DFT results

With r²SCAN, we obtain for monoclinic Ag$_{2}$PO$_{4}$ in #11 an average partial charge on silver by Bader partitioning of 0.89 e, an average partial charge on phosphorus by Bader partitioning of 3.84 e and an average partial charge on oxygen by Bader partitioning of -1.40 e.